First-principles data

SrHgO<sub>2</sub> [R-3m]; DFT-r2SCAN; highest phonon frequency: 723 cm-1; highest longitudinal phonon frequency at gamma: 721 cm-1; mean phonon frequency: 248 cm-1; Debye temperature of the mean phonon frequency: 475 K; widest phonon gap: 249 cm-1; zero point energy: 46.1 meV/atom
MgMnSc<sub>4</sub>S<sub>8</sub> [R3m]; DFT-r2SCAN (remark: without LO-TO splitting); top optical phonon: 367 cm⁻¹
AuGaSe<sub>2</sub> [P4<sub>2</sub>/m]; r²SCAN+rVV10; percent change of axes for 1 percent of volume (a): 0.45; percent change of axes for 1 percent of volume (c): 0.11
NdOBr [P4/nmm]; DFT-r2SCAN (remark: 4f levels left out); energy above hull: 0.0 meV/atom; density: 6.05 g/cm³
fresnoite-type Rb<sub>2</sub>V<sub>3</sub>O<sub>8</sub>; r²SCAN+U; rms displacement along one axis at 0 K (Rb): 0.058 Å; rms displacement along one axis at 0 K (V): 0.043 Å; rms displacement along one axis at 0 K (O): 0.069 Å
InAlN2 [I-42d], holes; r²SCAN + SOC; highest power factor over relaxation time (300 K): 25 ×10¹⁰ W/(m K² s); highest power factor over relaxation time (600 K): 63 ×10¹⁰ W/(m K² s); highest power factor over relaxation time (900 K): 85 ×10¹⁰ W/(m K² s)
CaV<sub>2</sub>O<sub>6</sub> [C2/m], at 300 K; DFT-r2SCAN; lattice thermal conductivity within one 100 nm grain (a): 2.0 W/(m K); lattice thermal conductivity within one 100 nm grain (b): 5.8 W/(m K); lattice thermal conductivity within one 100 nm grain (c): 2.8 W/(m K)
Sc2Te3 [Fddd]; r²SCAN+rVV10; rms displacement along one axis at 0 K (Sc): 0.050 Å; rms displacement along one axis at 0 K (Te): 0.039 Å
RbCoCl3 [P63/mmc]; r²SCAN+U+rVV10; mean on site force constant (Rb): 20 N/m; mean on site force constant (Co): 108 N/m; mean on site force constant (Cl): 66 N/m
ScAlCO [P6<sub>3</sub>mc]; DFT-r2SCAN; mean longitudinal polar phonon: 82 meV
BaZrTeO<sub>6</sub> [P-31c]; DFT-r2SCAN (remark: without LO-TO splitting); top optical phonon: 687 cm⁻¹
Ba<sub>2</sub>CuO<sub>2</sub>F [R-3m], electrons; HSE06 + SOC; Seebeck coefficient at 600 K (doping 1e+18 per cm³): -715 μV/K; Seebeck coefficient at 600 K (doping 1e+19 per cm³): -517 μV/K; Seebeck coefficient at 600 K (doping 1e+20 per cm³): -320 μV/K; Seebeck coefficient at 600 K (doping 1e+21 per cm³): -138 μV/K